DFT results

We ran r2SCAN on Mg4IrCu (#97) (external pressure of 5 GPa) and found that its density of electronic states g(E) within roughly 0.2 eV on either side of the Fermi level is 0.197 states/eV per atom. When CsYLuF7 (#38) is calculated with DD-r²SCANH, the calculated band gap is 12.05 eV.